Task: estimate the rev-vdW-DF2//r2SCAN+rVV10 result for MoOCl4 adsorbed on a full inhibitor layer of ethanol (bound by EtOH + OH* → C2H5O* + H2O; 3.4 per nm²), less one molecule per cell, on a-SiO₂ slab with 4.1 surface OH per nm² (1.45 nm² surface unit cell) (remark: not checked against measurements; one patch of a glass that a learned potential made; the slab has a lower form).
Answer: ΔE_ads for the molecularly adsorbed state (negative = stable) -0.86 eV